{"formula": "oxidative attack of Br2 on the In–As bond of the InCl2(H2O)–AsH2 cluster model of InAs in water", "case": "extra explicit H2O: 3, etchant: 1 mol/L, mechanism: one-step oxidation", "xc": "LC-ωPBE-D3(BJ)/SMD//B3LYP-D4", "remark": "this method missed its lab check; includes the metal's uptake of water; the metal may hold too few waters", "Gibbs energy change ΔG for forming the prereaction complex from the separated reactants at 25 °C [kJ/mol]": 12.3, "Gibbs free energy of the product complex relative to the separated reactants at 25 °C [kJ/mol]": -200.1}
{"formula": "Si–Cl bond cleavage in SiCl2(OH)-Cl by OH⁻ in aqueous solution", "case": "explicit solvation by 3 further H2O, 1 mol dm⁻³ etchant, by an associative mechanism", "xc": "DLPNO-CCSD(T)/CBS//B3LYP-D4 plus ωB97M-V/SMD solvation", "remark": "this method missed its lab check", "Gibbs energy change ΔG for forming the prereaction complex from the separated reactants at 25 °C [kJ/mol]": -57.1, "activation free energy from the separated reactants to the first transition state (Si–O bond formation) at 25 °C [kJ/mol]": 11.2, "Gibbs free energy of the intermediate (adduct) relative to the separated reactants at 25 °C [kJ/mol]": 10.6, "free energy of the second transition state (Si–Cl bond breaking and 3 hydrogen transfers) with respect to the isolated reactants at 25 °C [kJ/mol]": 21.6, "Gibbs free energy of the product complex relative to the separated reactants at 25 °C [kJ/mol]": -133.5}
{"formula": "aqueous cleavage of the Ga-O bond of Ga(OH)2(H2O)-OZn(OH)(H2O)2 (a cluster model of an oxide of In, Ga, Zn or Sn, such as IGZO or ITO) by HF with H3O⁺", "case": "extra explicit H2O: 3, etchant: 1 mol/L, preassociated, pathway: metal binds incoming ligand first", "xc": "LC-ωPBE-D3(BJ)/SMD//B3LYP-D4", "remark": "this method missed its lab check; includes the metal's uptake of water; the metal may hold too few waters; forms with a further bridge, which can be much lower, were left out", "Gibbs energy change ΔG for forming the prereaction complex from the separated reactants at 25 °C [kJ/mol]": -63.8, "activation free energy from the separated reactants to the first transition state (Ga–F bond formation) at 25 °C [kJ/mol]": -32.5, "Gibbs energy with respect to the infinitely separated reactants of the intermediate with the bond intact and a new group other than water coordinated to the metal at 25 °C [kJ/mol]": -86.3, "ΔG(TS2, Ga–O cleavage + H transfer) vs. separated reactants at 25 °C [kJ/mol]": -24.6, "Gibbs free energy of the product complex relative to the separated reactants at 25 °C [kJ/mol]": -74.0}
{"formula": "the aqueous cleavage of the Ge-O bond of Ge(OH)3-OGeH3 (a cluster model of GeO2) by HF2⁻", "case": "3 further explicit waters, etchant at 1 mol/L, associative path", "xc": "r2SCAN-D4/SMD//B3LYP-D4", "remark": "this method missed its lab check", "Gibbs energy change ΔG for forming the prereaction complex from the separated reactants at 25 °C [kJ/mol]": 2.4, "activation free energy from the separated reactants to the first transition state (Ge–F bond formation) at 25 °C [kJ/mol]": 30.4, "ΔG for forming the first intermediate, an adduct, from the separate reactants at 25 °C [kJ/mol]": 1.2, "G(TS2) − G(separated reactants) for H transfer at 25 °C [kJ/mol]": 8.5, "Gibbs free energy of the second intermediate (adduct) relative to the separated reactants at 25 °C [kJ/mol]": 2.3, "Gibbs free energy change from the isolated reactants to transition state 3 (germanium–oxygen bond scission) at 25 °C [kJ/mol]": 14.4}
{"formula": "silicon oxidation by aqueous H2O2 in the cluster approximation (Si-Si bond of Si(SiH3)2(OH)-SiH3)", "case": "no further explicit waters, etchant at 1 mol/L, one-step oxidation", "xc": "ωB97M-V/C-PCM//B3LYP-D4", "remark": "this method missed its lab check", "Gibbs energy change ΔG for forming the prereaction complex from the separated reactants at 25 °C [kJ/mol]": 23.0, "Gibbs free energy of the product complex relative to the separated reactants at 25 °C [kJ/mol]": -513.0}
{"formula": "the aqueous cleavage of the Si-O bond of Si(OH)F2-OH by HF with H3O⁺", "case": "3 further explicit waters, etchant at 1 mol/L, its parts already together, associative path", "xc": "ωB97M-V/C-PCM//B3LYP-D4", "remark": "this method missed its lab check", "Gibbs energy change ΔG for forming the prereaction complex from the separated reactants at 25 °C [kJ/mol]": 40.8, "activation free energy from the separated reactants to the first transition state (Si–F bond formation) at 25 °C [kJ/mol]": 54.9, "ΔG for forming the first intermediate, an adduct, from the separate reactants at 25 °C [kJ/mol]": 29.3, "G(TS2) − G(separated reactants) for H transfer at 25 °C [kJ/mol]": 31.1, "Gibbs free energy of the second intermediate (adduct) relative to the separated reactants at 25 °C [kJ/mol]": 12.8, "Gibbs free energy change from the isolated reactants to transition state 3 (silicon–oxygen bond scission) at 25 °C [kJ/mol]": 24.2}
{"formula": "aqueous cleavage of the Sn-O bond of Sn(CH3)(OH)2-OSn(OH)2CH3 (a cluster model of a tin-oxo resist) by H2PO4⁻", "case": "1 M etchant, 3 more waters treated explicitly, bond from the metal to the incoming group forms first", "xc": "ωB97M-V/C-PCM//B3LYP-D4", "remark": "this method missed its lab check; includes the metal's uptake of water; the metal may hold too few waters; forms with a further bridge, which can be much lower, were left out", "Gibbs energy change ΔG for forming the prereaction complex from the separated reactants at 25 °C [kJ/mol]": -16.4, "ΔG of the first intermediate (bond unbroken, new non-aqua ligand on the metal) vs. separated reactants at 25 °C [kJ/mol]": -52.5, "Gibbs free energy of the second intermediate (bond intact, new non-water ligand on the metal) relative to the separated reactants at 25 °C [kJ/mol]": -30.1, "Gibbs free energy change from the isolated reactants to transition state 3 (tin–oxygen bond scission) at 25 °C [kJ/mol]": -12.2, "Gibbs free energy of the product complex relative to the separated reactants at 25 °C [kJ/mol]": -10.9}
{"formula": "HF attack on a SiF3-OSi(OH)F2 cluster representing SiO2 with Si–O bond rupture in aqueous medium", "case": "explicit solvation by 3 further H2O, 1 mol dm⁻³ etchant, by an associative mechanism", "xc": "PBE0-D3(BJ)/SMD//B3LYP-D4", "remark": "this method missed its lab check", "Gibbs energy change ΔG for forming the prereaction complex from the separated reactants at 25 °C [kJ/mol]": 19.3, "free energy of TS1 (Si–F formation with H transfer) relative to the isolated reactants at 25 °C [kJ/mol]": 23.6, "ΔG for forming the first intermediate, an adduct, from the separate reactants at 25 °C [kJ/mol]": -9.9, "ΔG‡(TS2) with respect to the separated reactants for Si–O bond formation at 25 °C [kJ/mol]": 13.5, "Gibbs free energy of the second intermediate (adduct) relative to the separated reactants at 25 °C [kJ/mol]": 14.4, "G_rel of the 3rd intermediate (adduct, T = 25 °C, zero at isolated reactants) [kJ/mol]": 2.5}
{"formula": "cleavage of the Si–N bond of the silicon nitride cluster model Si(NHSiH3)2(OH)-NHSiH3 by H2SO4 in aqueous solution", "case": "extra explicit H2O: 3, etchant: 1 mol/L, preassociated, mechanism: associative", "xc": "ωB97M-V/C-PCM//B3LYP-D4", "remark": "this method missed its lab check", "Gibbs energy change ΔG for forming the prereaction complex from the separated reactants at 25 °C [kJ/mol]": -7.6, "activation free energy from the separated reactants to the first transition state (Si–O bond formation) at 25 °C [kJ/mol]": 7.1, "ΔG for forming the first intermediate, an adduct, from the separate reactants at 25 °C [kJ/mol]": 12.2, "Gibbs free energy of the second intermediate (adduct) relative to the separated reactants at 25 °C [kJ/mol]": 11.3, "G(TS2) − G(separated reactants) for H transfer at 25 °C [kJ/mol]": 9.7, "G_rel of the 3rd intermediate (adduct, T = 25 °C, zero at isolated reactants) [kJ/mol]": -20.6}
{"formula": "the aqueous cleavage of the In-N bond of InCl2(H2O)-NH2 (a cluster model of InN) by HF", "case": "3 further explicit waters, etchant at 1 mol/L, a path on which the metal first binds the new group", "xc": "r2SCAN-D4/SMD//B3LYP-D4", "remark": "this method missed its lab check; includes the metal's uptake of water; the metal may hold too few waters", "Gibbs energy change ΔG for forming the prereaction complex from the separated reactants at 25 °C [kJ/mol]": -40.0, "activation free energy from the separated reactants to the first transition state (In–F bond formation) at 25 °C [kJ/mol]": -3.5, "Gibbs energy with respect to the infinitely separated reactants of the intermediate with the bond intact and a new group other than water coordinated to the metal at 25 °C [kJ/mol]": -43.2, "ΔG_TS2 relative to the free reactants (In-N breaking, T = 25 °C) [kJ/mol]": 16.4, "Gibbs free energy of the product complex relative to the separated reactants at 25 °C [kJ/mol]": -18.3}
{"formula": "H3PO4-assisted hydrolysis of the Si–N bond in the silicon nitride cluster model Si(NHSiH3)3-NH2 in aqueous solution", "case": "explicit solvation by 3 further H2O, 1 mol dm⁻³ etchant, by an associative mechanism", "xc": "ωB97M-V/SMD//B3LYP-D4", "remark": "this method missed its lab check", "Gibbs energy change ΔG for forming the prereaction complex from the separated reactants at 25 °C [kJ/mol]": -4.9, "activation free energy from the separated reactants to the first transition state (Si–O bond formation) at 25 °C [kJ/mol]": 27.2, "ΔG for forming the first intermediate, an adduct, from the separate reactants at 25 °C [kJ/mol]": -18.3, "ΔG‡ of TS2 (2 H transfers) measured from the separated reactants at 25 °C [kJ/mol]": 11.1, "Gibbs free energy of the second intermediate (adduct) relative to the separated reactants at 25 °C [kJ/mol]": -27.5, "G_rel of the 3rd TS (Si-O bond-forming step, T = 25 °C, zero at separated reactants) [kJ/mol]": 17.5}
{"formula": "aqueous InF2(H2O)-OIn(OH)2(H2O) + F⁻ reaction (In–O cleavage, In2O3 cluster model)", "case": "1 M etchant, 3 more waters treated explicitly, bond from the metal to the incoming group forms first", "xc": "PBE0-D3(BJ)/SMD//B3LYP-D4", "remark": "this method missed its lab check; includes the metal's uptake of water; the metal may hold too few waters; forms with a further bridge, which can be much lower, were left out", "Gibbs energy change ΔG for forming the prereaction complex from the separated reactants at 25 °C [kJ/mol]": -42.1, "activation free energy from the separated reactants to the first transition state (In–F bond formation) at 25 °C [kJ/mol]": -14.4, "Gibbs energy with respect to the infinitely separated reactants of the intermediate with the bond intact and a new group other than water coordinated to the metal at 25 °C [kJ/mol]": -59.1, "ΔG_TS2 relative to the free reactants (In-O breaking, T = 25 °C) [kJ/mol]": -10.6, "Gibbs free energy of the product complex relative to the separated reactants at 25 °C [kJ/mol]": -15.3}